DFT results

Calculations on O-deficient site (V_O) with added N close to the a-Al<sub>2</sub>O<sub>3</sub>/a-InGaZn<sub>4</sub>O<sub>7</sub> interface (0.7 Å into the amorphous Al2O3 from interface 1) with HISS (remark: one site in one model; includes a wider rearrangement of the stack; a lower structure may be missing; not checked against measurements) yield an E<sub>bind</sub> of N (isolated-atom reference, positive = stable against loss of the atom), E<sub>F</sub> at the amorphous InGaZn<sub>4</sub>O<sub>7</sub> VBM of -1.22 eV, an energy required to remove the N atom to a free atom, with the Fermi level at midgap of amorphous InGaZn<sub>4</sub>O<sub>7</sub> of 1.47 eV and a binding energy E<sub>b</sub> referenced to an isolated N atom, positive for a bound state, for the Fermi level at the conduction band minimum of amorphous InGaZn<sub>4</sub>O<sub>7</sub> of 5.35 eV. With r²SCAN, we obtain for O-deficient site (V_O) with added N close to the a-Al<sub>2</sub>O<sub>3</sub>/a-InGa<sub>3</sub>Zn<sub>2</sub>O<sub>8</sub> interface (0.4 Å into the amorphous Al2O3 from interface 2) (remark: one site in one model; a nearby site is lower; a lower state of another sort isn't counted; not checked against measurements) a binding energy with respect to atomic N (positive = exothermic binding), q = 0 → 0 of 5.31 eV. Calculations on O-deficient site (V_O) with added N close to the a-Al<sub>2</sub>O<sub>3</sub>/a-InGaZnO<sub>4</sub> interface (2.0 Å into the amorphous Al2O3 from interface 1) with HSE06 (remark: one site in one model; a lower structure may be missing; includes a wider rearrangement of the stack; not checked against measurements) yield a binding energy with respect to atomic N (positive = exothermic binding), q = +2 → +2 of 2.77 eV, an E<sub>bind</sub> of N (isolated-atom reference, positive = stable against loss of the atom), E<sub>F</sub> at the amorphous InGaZnO<sub>4</sub> VBM of 4.27 eV, an energy required to remove the N atom to a free atom, with the Fermi level at midgap of amorphous InGaZnO<sub>4</sub> of 2.96 eV and a binding energy E<sub>b</sub> referenced to an isolated N atom, positive for a bound state, for the Fermi level at the conduction band minimum of amorphous InGaZnO<sub>4</sub> of 5.27 eV. With r²SCAN, we obtain for V_O + N near the interface of a-SiO<sub>2</sub> on a-InGaZnO<sub>4</sub> (model 2) (0.5 Å into the amorphous InGaZnO4 from interface 2) (remark: one site in one model; not checked against measurements) a binding energy with respect to atomic N (positive = exothermic binding), q = +1 → +1 of 4.60 eV and a binding energy with respect to atomic N (positive = exothermic binding), q = 0 → 0 of 4.97 eV. With HISS, we obtain for O-deficient site (V_O) with added N close to the a-HfO<sub>2</sub>/a-InGa<sub>3</sub>Zn<sub>2</sub>O<sub>8</sub> interface (0.2 Å into the amorphous HfO2 from interface 1) (remark: one site in one model; not checked against measurements) a binding energy with respect to atomic N (positive = exothermic binding), q = 0 → 0 of 4.02 eV. With HISS, we obtain for an O vacancy with added N near the interface of amorphous HfO2 on monolayer WSe2 (2.0 Å into the amorphous HfO2 from interface 1) (remark: one site in one model; not checked against measurements) a binding energy with respect to atomic N (positive = exothermic binding), q = 0 → 0 of 6.23 eV. Calculations on an O vacancy with added N near the interface of amorphous HfO2 on amorphous InGaZn4O7 (0.6 Å into the amorphous InGaZn4O7 from interface 1) with HSE06 (remark: one site in one model; not checked against measurements) yield a binding energy with respect to atomic N (positive = exothermic binding), q = +1 → +1 of 4.09 eV and a binding energy with respect to atomic N (positive = exothermic binding), q = 0 → 0 of 4.81 eV. With HSE06, we obtain for the oxygen vacancy complexed with nitrogen in the vicinity of the interface of amorphous Al<sub>2</sub>O<sub>3</sub> with bixbyite-type In<sub>2</sub>O<sub>3</sub>(001) (0.1 Å into the amorphous Al2O3 from interface 1) (remark: one site in one model; a nearby site is lower; a lower state of another sort isn't counted; a lower structure may be missing; not checked against measurements) a binding energy relative to an isolated N atom with the Fermi level at the conduction band minimum of bixbyite In<sub>2</sub>O<sub>3</sub> (positive = bound) of 4.31 eV. With HISS, we obtain for O-deficient site (V_O) with added N close to the a-Al<sub>2</sub>O<sub>3</sub>/a-In<sub>3</sub>GaZn<sub>2</sub>O<sub>8</sub> interface (6.7 Å into the amorphous In3GaZn2O8 from interface 2) (remark: one site in one model; not checked against measurements) a binding energy with respect to atomic N (positive = exothermic binding), q = 0 → 0 of 2.67 eV. Calculations on O-deficient site (V_O) with added N close to the a-HfO<sub>2</sub>/a-In<sub>2</sub>O<sub>3</sub> interface (1.0 Å into the amorphous HfO2 from interface 1) with HSE06 (remark: one site in one model; not checked against measurements) yield a binding energy with respect to atomic N (positive = exothermic binding), q = +1 → +1 of 3.60 eV and a binding energy with respect to atomic N (positive = exothermic binding), q = 0 → 0 of 4.74 eV. With HSE06, we obtain for an O vacancy with added N near the interface of monoclinic HfO2(001) on amorphous SiO2 (0.2 Å into the monoclinic HfO2 from interface 1) (remark: one site in one model; includes a wider rearrangement of the stack; not checked against measurements) a binding energy with respect to atomic N (positive = exothermic binding), q = +1 → +1 of 5.74 eV. Calculations on an O vacancy with added N near the interface of amorphous HfO2 on amorphous In3GaZn2O8 (0.5 Å into the amorphous In3GaZn2O8 from interface 1) with r²SCAN (remark: one site in one model; includes a wider rearrangement of the stack; not checked against measurements) yield a binding energy E<sub>b</sub> referenced to an isolated N atom, positive for a bound state, for the Fermi level at the conduction band minimum of amorphous In<sub>3</sub>GaZn<sub>2</sub>O<sub>8</sub> of 3.91 eV.